Pb$_{17}$PdTi$_6$O$_{36}$ in Cm by r²SCAN+rVV10 => energy of formation -1.72 eV per atom
Ta$_2$Ge$_3$Si in P3$_1$12 by r²SCAN => energy of formation -0.24 eV per atom
Hf$_5$Ge$_3$Si$_2$O$_{20}$ in I-4 by r²SCAN => energy of formation -3.04 eV per atom
Ca6Cd2As2S5 in Cmmm by r²SCAN => energy of formation -1.76 eV per atom
SrCa$_{12}$Bi$_4$Se$_2$Br$_{10}$ in I4/mmm by r²SCAN => energy of formation -1.87 eV per atom
iron(III) antimonate in P2/c by HSE06 => energy of formation -1.54 eV per atom
Li12Sn4H in Pm, no spin by r²SCAN => energy of formation -0.37 eV per atom
Ti$_3$C$_2$Sb in P6$_3$/mmc by r²SCAN => energy of formation -0.85 eV per atom
YZr$_3$N$_5$ in Cm by r²SCAN => energy of formation -1.84 eV per atom
LaMg$_{10}$Ag$_2$ in Fmmm by r²SCAN => energy of formation -0.13 eV per atom
Ge$_2$SeS$_2$ in P2$_1$/c by r²SCAN => energy of formation -0.30 eV per atom
LiAgCdSiO$_4$ in I-4 by r²SCAN+rVV10 => energy of formation -1.96 eV per atom
W$_4$O$_{11}$ in P2/m by r²SCAN => energy of formation -2.27 eV per atom [experimental value: W4O11 (phase not stated): formation enthalpy -741 kcal/mol (298 K)]
CsHf$_{12}$Sb$_4$Te$_4$ in Cmmm by r²SCAN+rVV10 => energy of formation -0.58 eV per atom
manganese uranate in Cmmm by r²SCAN => energy of formation -2.89 eV per atom
CsOCN in Ima2 by r²SCAN => energy of formation -1.09 eV per atom